Q: What does r2SCAN+SOC give for Ga$_{3}$Hf$_{2}$Zr [Cmmm] (biaxially strained by +0.75% in the (001) plane)?
A: The average DOS within approximately ±0.2 eV of the Fermi level is 0.608 states/eV per atom, the energy relative to the unstrained structure is 1.220 meV per atom and the half-trace of the in-plane stress tensor (compression negative) is 1.365 GPa.

Q: What does HSE06 give for CaSr3Zn2 [P4mm]?
A: The average DOS within approximately ±0.2 eV of the Fermi level is 0.817 states/eV per atom.

Q: What does HSE06 give for BaCuSn3 [I4mm]?
A: The average DOS within approximately ±0.2 eV of the Fermi level is 0.238 states/eV per atom.

Q: What does AM05 give for Cu$_{7}$Rh [Fm-3m]?
A: The average DOS within approximately ±0.2 eV of the Fermi level is 0.459 states/eV per atom.

Task: estimate the HISS result for SrAg2GaSn [I4mm] (on the lattice of SrAg2GaGe).
Answer: average DOS within approximately ±0.2 eV of the Fermi level 0.317 states/eV per atom

Q: What does r2SCAN give for CdCuSi [F-43m]?
A: The average DOS within approximately ±0.2 eV of the Fermi level is 0.327 states/eV per atom, the Fermi-surface average of v$_{F}$ is 10.36 10⁵ m/s, the unscreened plasma energy averaged over polarisation directions is 7.413 eV and the direction-averaged resistivity scaling figure of merit (ρ$_{0λ}$) is 9.745 10⁻¹⁶ Ω m².

Task: estimate the BLYP result for Sc2NbZn [P4/mmm].
Answer: average DOS within approximately ±0.2 eV of the Fermi level 0.966 states/eV per atom and Fermi-surface average of v$_{F}$ 2.865 10⁵ m/s

Q: What does r2SCAN+SOC give for GeHfY [P4/nmm]?
A: The average DOS within approximately ±0.2 eV of the Fermi level is 0.659 states/eV per atom.

Q: What does PBEsol give for Cd$_{3}$SnTe$_{4}$ [R-3m]?
A: The average DOS within approximately ±0.2 eV of the Fermi level is 0.167 states/eV per atom.

Task: estimate the vdW-DF2 result for ordered Nb$_{0.5}$Ta$_{0.5}$Mo$_{2}$ [Cmmm] (+4.5% [100]/[001] shear strain).
Answer: average DOS within approximately ±0.2 eV of the Fermi level 0.493 states/eV per atom, energy relative to the unstrained structure 13.56 meV per atom and shear component of the stress tensor 5.388 GPa

Task: estimate the LDA result for BaGa [Cmcm] (remark: doubtful: it relaxed to a cell whose proportions differ from the given one's by over 8%).
Answer: average DOS within approximately ±0.2 eV of the Fermi level 1.249 states/eV per atom and Fermi-surface average of v$_{F}$ 2.752 10⁵ m/s

Task: estimate the WC result for AsAu [I4/mmm].
Answer: average DOS within approximately ±0.2 eV of the Fermi level 0.348 states/eV per atom and Fermi-surface average of v$_{F}$ 10.55 10⁵ m/s

Task: estimate the SCAN+rVV10 result for NiPPd [P-62m].
Answer: average DOS within approximately ±0.2 eV of the Fermi level 0.581 states/eV per atom

Q: What does r2SCAN+SOC give for CN$_{2}$TaZr$_{2}$ [I4mm]?
A: The average DOS within approximately ±0.2 eV of the Fermi level is 0.280 states/eV per atom.

Q: What does r2SCAN+rVV10 give for CdO$_{4}$Sn$_{3}$ [Amm2] (biaxially strained by -1% in the (001) plane)?
A: The average DOS within approximately ±0.2 eV of the Fermi level is 0.051 states/eV per atom.

Task: estimate the r2SCAN result for S$_{4}$Se$_{2}$Ti$_{3}$ [C2/m].
Answer: average DOS within approximately ±0.2 eV of the Fermi level 0.109 states/eV per atom